Calculated properties

a single Na adatom on Ru(0001), with a full layer of H in fcc hollows by transition-state theory on RPBE with r2SCAN+rVV10's prefactor (remark: the same calculation in r2SCAN+rVV10 missed its lab check on barriers) -> k_hop per path along the easiest direction (T = 25 °C) 7.9e+10 s⁻¹, k_hop per path along the easiest direction (T = 100 °C) 1.7e+11 s⁻¹
isolated Mn adatom on Ag(111) under 3% biaxial tensile strain by transition-state theory on r2SCAN+rVV10 (remark: not checked against measurements; only a scale, as the barrier is under 3 kT) -> k_hop per path along the easiest direction (T = 25 °C) 3e+11 s⁻¹, k_hop per path along the easiest direction (T = 100 °C) 4.2e+11 s⁻¹, k_hop per path along the easiest direction (T = 250 °C) 6.3e+11 s⁻¹, k_hop per path along the easiest direction (T = 400 °C) 7.8e+11 s⁻¹
In monomer on Au(111) by transition-state theory on RPBE with r2SCAN+rVV10's prefactor (remark: the same calculation in r2SCAN+rVV10 missed its lab check on barriers; only a scale, as the barrier is under 3 kT) -> k_hop per path along the easiest direction (T = 25 °C) 2.6e+11 s⁻¹, k_hop per path along the easiest direction (T = 100 °C) 3.4e+11 s⁻¹, k_hop per path along the easiest direction (T = 250 °C) 4.7e+11 s⁻¹, k_hop per path along the easiest direction (T = 400 °C) 5.7e+11 s⁻¹
a single Au adatom on bare CoSi2(111), ending in a Si-Co-Si trilayer by transition-state theory on rev-vdW-DF2 with r2SCAN+rVV10's prefactor (remark: the same calculation in r2SCAN+rVV10 missed its lab check on barriers) -> k_hop per path along the easiest direction (T = 25 °C) 700000 s⁻¹, k_hop per path along the easiest direction (T = 100 °C) 1.9e+07 s⁻¹, k_hop per path along the easiest direction (T = 250 °C) 8.6e+08 s⁻¹, k_hop per path along the easiest direction (T = 400 °C) 7.1e+09 s⁻¹
single P atom adsorbed on monolayer 1T-HfS2 by transition-state theory on HSE06//r2SCAN+rVV10 (remark: the same calculation in r2SCAN+rVV10 missed its lab check on barriers; the prefactor is assumed, and may be tenfold off) -> k_hop per path along the easiest direction (T = 25 °C) 150000 s⁻¹, k_hop per path along the easiest direction (T = 100 °C) 6.3e+06 s⁻¹, k_hop per path along the easiest direction (T = 250 °C) 4.9e+08 s⁻¹, k_hop per path along the easiest direction (T = 400 °C) 5.9e+09 s⁻¹
a single Al adatom on Al(111) with Cu in a quarter of its top layer by transition-state theory on RPBE with r2SCAN+rVV10's prefactor (remark: not checked against measurements; the added element's arrangement is assumed) -> k_hop per path along the easiest direction (T = 25 °C) 4500 s⁻¹, k_hop per path along the easiest direction (T = 100 °C) 320000 s⁻¹, k_hop per path along the easiest direction (T = 250 °C) 4.1e+07 s⁻¹, k_hop per path along the easiest direction (T = 400 °C) 6e+08 s⁻¹
Bi monomer on Ta(110) by transition-state theory on RPBE with r2SCAN+rVV10's prefactor (remark: the same calculation in r2SCAN+rVV10 missed its lab check on barriers) -> k_hop per path along the easiest direction (T = 25 °C) 2.1e+06 s⁻¹, k_hop per path along the easiest direction (T = 100 °C) 3e+07 s⁻¹, k_hop per path along the easiest direction (T = 250 °C) 6.3e+08 s⁻¹, k_hop per path along the easiest direction (T = 400 °C) 3.4e+09 s⁻¹
single Zn adatom on Si(100)-(2×1), with one OH and one H on each dimer, and every OH on the same side of the row by transition-state theory on rev-vdW-DF2 with r2SCAN+rVV10's prefactor (remark: the same calculation in r2SCAN+rVV10 missed its lab check on barriers; the adatom is only metastable, as it can react with the surface; the search for paths was incomplete; a lower route may have been missed; the saddle is unconfirmed; only a scale, as the barrier is under 3 kT) -> k_hop per path along the easiest direction (T = 400 °C) 8.5e+11 s⁻¹